Computed values

Q: What does r2SCAN give for Gd3Au3Bi4 in #220?
A: The largest spin moment on one atom is 7.076 μB.

Task: estimate the HSEsol result for CsLiCdO2 in #2.
Answer: mean electron effective mass 0.34 m_e

Q: What does r2SCAN give for K4SnPbSe2Te2 in #6?
A: The formation energy is -0.99 eV/atom.

Task: estimate the r²SCAN+rVV10+SOC result for Rb5AgAs2 in #166.
Answer: mean electron effective mass 0.21 m_e